formula	symmetry	case	functional	remark	result
CCHCO/Ru(0001) adsorption system	-	-	rev-vdW-DF2	this method missed its lab check	ΔE$_{f}$ (vs. CH$_{4}$(g), H$_{2}$O(g), H$_{2}$(g)) 3.09 eV
hydroxylated β-Ga$_{2}$O$_{3}$(010) surface (initially 5.8 terminal OH nm⁻² and 5.8 bridging OH nm⁻²) at an adsorbed HCl coverage of 1.5 nm⁻²	-	reaction HCl(g) → HCl(surface, split or whole), 1.37 nm² cell	r2SCAN+rVV10	not checked against measurements	integral reaction energy at this coverage, averaged from zero coverage -1.62 eV; average reaction energy from 0.7 per nm² to this coverage -1.59 eV
gas-phase conversion of SiCl$_{4}$ to Si$_{2}$Cl$_{6}$ via silylation by SiHCl$_{3}$ with release of HCl	-	-	transition-state theory with Eckart tunneling on PBE0-D3(BJ)//ωB97X-D3(BJ)	not checked against measurements	log10(k$_{∞}$/cm³ molecule⁻¹ s⁻¹) at 100 °C -51.4; log10(k$_{∞}$/cm³ molecule⁻¹ s⁻¹) at 200 °C -43.6; log10(k$_{∞}$/cm³ molecule⁻¹ s⁻¹) at 300 °C -38.5; log10(k$_{∞}$/cm³ molecule⁻¹ s⁻¹) at 400 °C -34.9
gas-phase reaction e + Co(PF$_{3}$)$_{3}$ → PF$_{3}$⁺ + Co(PF$_{3}$)$_{2}$ + 2e	-	-	B2GP-PLYP-D3(BJ)//ωB97X-D3(BJ)	not checked against measurements; the double hybrid and the other functionals disagree; spin-contaminated; an electronic state is unsure	0 K thermochemical threshold energy 14.08 eV
one CO molecule on free-standing pristine hexagonal bilayer SiO2	-	-	r2SCAN+rVV10	-	ZPE correction to the energy of the transition state for passing through, relative to the free gas 0.055 eV
N DB with two Ga back bonds and one Al back bond near the Si$_{3}$N$_{4}$/Al$_{0.25}$Ga$_{0.75}$N interfaces on the polar faces	-	1.0 Å into the Al0.25Ga0.75N from interface 2, the N face, (000-1), of Al0.25Ga0.75N against Si3N4, total charge 0, reaction: N• + H2 → N-H + H	HSE06	one path at one site in one model; the dangling bond's spin starts on another atom; the bonds that change differ from those named; the released atom ends up bonded, not free; an end point may not be fully relaxed; not checked against measurements	E(separated products) − E(separated reactants) 0.29 eV
fcc Al(111) slab with one Ti adsorbate atom per surface supercell	-	111 Å² surface cell	r2SCAN + Boltzmann transport	this method missed its lab check	1 - p (0 for a specular surface) 0.701; thickness-normalised excess resistivity Δρ·d for one surface of a thick film 6.64 μΩ cm nm; cross section for diffuse scattering per defect 24.8 Å²; Δ(ρt)/n$_{d}$ with n$_{d}$ in nm⁻² (clean surface as reference) 2.35 μΩ cm nm
Pca21-phase ZrO$_{2}$ doped with 6.25% Gd and 3.12% Ge (cation-site basis) and containing 1.56% compensating O vacancies (O-site basis)	-	stress-free, one quasi-random Zr29Gd2GeO63 cell, lowest unconstrained path found for polarization reversal in 32 formula units	PBEsol	not checked against measurements; its saddle is one of uniform reversal	ferroelectric switching barrier 23.9 meV per formula unit
rutile GeO2	P42/mnm	vacancy of O next to a vacancy of O, in its lowest form at each charge	HSE06	not checked against measurements	formation energy relative to the unstrained crystal at -1.5% hydrostatic volume strain, charge +2, Fermi energy at the valence band edge 80 meV; formation energy relative to the unstrained crystal at +1.5% hydrostatic volume strain, charge +2, Fermi energy at the valence band edge -96 meV; strain-induced shift in formation energy under -2% in-plane biaxial strain on (001), q = +2, E$_{F}$ = E$_{VBM}$ 366 meV; strain-induced shift in formation energy under +2% in-plane biaxial strain on (001), q = +2, E$_{F}$ = E$_{VBM}$ -489 meV; change in defect formation energy at -1% strain under uniaxial stress along [100], charge state +2, Fermi level at the VBM 41 meV; change in defect formation energy at +1% strain under uniaxial stress along [100], charge state +2, Fermi level at the VBM -77 meV
aqueous speciation reaction [TaO(OH)$_{3}$(H$_{2}$O)$_{2}$] + H$_{3}$PO$_{4}$ = [Ta(HPO$_{4}$)(OH)$_{3}$(H$_{2}$O)$_{2}$] + H$_{2}$O	-	ligand, in any protonation state: phosphate	ωB97M-V/C-PCM//B3LYP-D4 with no outer waters	not checked against measurements, and ωB97M-V/SMD's mean absolute error on binding constants is 8.1 log units	log10(K$_{eq}$) at T = 25 °C 7.7
aqueous cleavage of the Si-N bond of SiCl(OH)2-NHSiH3 (a cluster model of nitride with leftover Cl) by acid hydrolysis with H3O⁺	-	3 further explicit waters, etchant at 1 mol/L, associative path	ωB97M-V/SMD//B3LYP-D4	this method missed its lab check; the change with temperature is unreliable; ωB97M-V's Si-N barriers are far below those from measured etch rates	Gibbs free energy barrier at 80 °C (largest rise from the reactants or any preceding minimum) 65.0 kJ mol⁻¹; log10 of the per-bond transition state theory rate in s⁻¹ at 80 °C in 1 M etchant 3.2; Gibbs free energy barrier at 160 °C (largest rise from the reactants or any preceding minimum) 80.7 kJ mol⁻¹; log10 of the per-bond transition state theory rate in s⁻¹ at 160 °C in 1 M etchant 3.2
RuSi	Pm-3m	Ru-Si divacancy	RPBE	the same calculation in r2SCAN missed its lab check on diffusion in compounds	E$_{m}$ 2.21 eV; activation energy for diffusion (formation + migration), stoichiometric crystal at 300 °C 3.72 eV; E$_{m}$ relative to the lowest metastable minimum on the path 2.21 eV
NH$_{2}$/NH-terminated β-Si$_{3}$N$_{4}$(0001) (6.0 and 6.0 nm⁻², respectively)	-	etch step (*N)2SiF2 + CH2F2(g) → (*N)SiF3 + *N(CH2F) (CH2F2 breaking the Si-N back bond; once the site has reacted with 1 HF; the site also has a dative bond to *NH2), 1.50 nm² cell	HSE06-D3(BJ)//r2SCAN+rVV10	not checked against measurements	energy of adsorption before the reaction step (negative if bound) -0.35 eV; product energy with respect to the separated reactants 0.05 eV
gas-phase dissociative ionization e⁻ + Si(CH2SiMe3)F3 → SiF3 + CH2SiMe3⁺ (rearranged) + 2 e⁻	-	-	PBE0-D3(BJ)//ωB97X-D3(BJ)	not checked against measurements	0 K thermochemical threshold energy 10.66 eV
amorphous phase of In-Ga-Zn-O with 2:3:1 cation stoichiometry	-	H atom (neighbours In at 1.80 Å (which has 4 O), Zn at 1.92 Å (4 O); nearest O at 2.66 and 2.70 Å) at an O vacancy holding one H (charge 0; as H on metal; the missing O was bonded to 1 In, 1 Ga and 1 Zn; nearest metals In at 1.9 Å, Zn at 2.1 Å, Ga at 2.3 Å, In at 3.3 Å and In at 3.4 Å)	r²SCAN	a learned potential made the glass; it may ionize in a larger cell; this form is never the stable one in HSE06	s-channel spin population in the atom's projector augmented-wave sphere 0.050 electrons
bare Mo(110)	-	Mo atom (bonded to 2 O and 2 Cl, and to 2 Mo of the surface) of intact adsorbed MoO2Cl2, coverage 0.89 per nm²	r2SCAN+rVV10	partly dissociated, with a bond stretched by over 18%; at best metastable, as a reacted form is lower	minimum bond distance r$_{min}$(Mo–O) 1.93 Å; longest Mo–O bond length 2.07 Å; minimum bond distance r$_{min}$(Mo–Cl) 2.71 Å; longest Mo–Cl bond length 2.85 Å; shortest bond length Mo-Mo (to the surface) 2.39 Å; longest bond length Mo-Mo (to the surface) 2.50 Å
low-density amorphous structure of InGaZnO$_{4}$ at 4.75 grams per cubic centimetre	-	In atom (neighbours O at 2.08, 2.15, 2.17, 2.35 and 2.46 Å; nearest metal Ga at 2.96 Å; 2.09 Å from the defect) with the most spin in its sphere at an O vacancy (charge +1; the missing O was bonded to 2 In, 1 Ga and 1 Zn; nearest metals Ga at 2.1 Å, In at 2.1 Å, Zn at 2.6 Å, In at 2.6 Å and Zn at 3.5 Å)	HSE06 on r2SCAN geometries	a learned potential made the glass; this form is never the stable one in HSE06	s-channel spin population in the atom's projector augmented-wave sphere 0.078 electrons; on-site p spin magnetisation within the PAW radius 0.036 electrons; d contribution to the atomic spin moment inside the PAW sphere 0.009 electrons
reaction [HfCl$_{3}$(H$_{2}$O)$_{5}$]⁺ + Cl⁻ ⇌ [HfCl$_{4}$(H$_{2}$O)$_{2}$] + 3 H$_{2}$O in aqueous solution	-	-	DLPNO-CCSD(T)/CBS//B3LYP-D4 plus ωB97M-V/SMD solvation with no outer waters	the same calculation in ωB97M-V/SMD missed its lab check; the method's mean absolute error on like measurements is 9.5 log units	binding constant expressed as log10 K at 25 °C 15.2
gas-phase ligand-exchange reaction SiH$_{2}$I$_{2}$ + AlH$_{3}$ → SiH$_{3}$I + AlH$_{2}$I	-	-	r2SCAN-D4//ωB97X-D3(BJ)	not checked against measurements	ΔH‡ (298 K, singlet path, vs. separated reactants) -14.0 kJ mol⁻¹
the gas-phase dissociation Fe(C2H4)(CO)4⁺ → Fe(C2H4)(CO)3⁺ + CO	-	-	ωB97M-V//ωB97X-D3(BJ)	not checked against measurements; far from the other functionals; the double hybrid and the other functionals disagree; a ground state's spin is unsure	reaction energy for dissociation at 0 K 0.61 eV
amorphous HfO$_{2}$ with 6.7 OH/nm² after adsorption of 5.0 HF/nm²	-	removal of one surface atom as HfF4(g), 1.20 nm² cell	r2SCAN+rVV10	not checked against measurements; a rebuilt layer, which a real surface needn't reach; an upper bound; one patch of a glass that a learned potential made	lowest removal energy found among the sites, with any ligands supplied by the surface 3.94 eV
wurtzite AlN with Sc on 41.7% of the cation sites	-	stress-free, one quasi-random Al28Sc20N48 cell	r2SCAN+rVV10	-	mean Bader charge on Al atoms 2.49 e; mean Bader charge on Sc atoms 1.88 e; mean Bader charge on N atoms -2.24 e
gas-phase reaction e + CH$_{3}$CHF → CH$_{3}$CF + H⁺ + 2e	-	parent molecule: 1-fluoroethyl radical	ωB97M-V//ωB97X-D3(BJ)	not checked against measurements	0 K thermochemical threshold energy 17.11 eV
gas-phase reaction SiCp(OMe)3 → Si(OMe)3 + Cp	-	-	PBE0-D3(BJ)	-	shortest Si-C separation between the reactant's central atom and its leaving ligand 1.884 Å; longest Si-C contact to the leaving ligand before dissociation, in the reactant 3.571 Å; Σ(Wiberg-Mayer bond orders) to the leaving ligand 0.82; relaxed force constant (1/compliance constant) of the scissile bond 254 N/m; Bader fragment charge of the leaving ligand before dissociation -0.70 e; electronic dissociation energy with fragments kept at their geometries in the reactant 396 kJ mol⁻¹